{"compound": "SiC", "space_group": "F-43m", "system": "interstitial Na at the Si core of the 30° Shockley partial, Burgers vector 1/6⟨112⟩, line along ⟨110⟩, glide plane (111), core structure: glide set, with its core atoms paired along the line, one defect per 12.3 Å of line", "method": "r²SCAN", "nearest-neighbor distance of Na at the dislocation core, charge state +1 [angstrom]": 2.13, "Löwdin atomic charge of Na at the dislocation core (defect charge state +1) [e]": 0.81, "separation between the most favourable binding site and the centre of the dislocation core in charge state +1 [angstrom]": 0.6, "excess Voronoi cell volume in the defect-free core at its preferred segregation site (charge state +1) [%]": 7.7}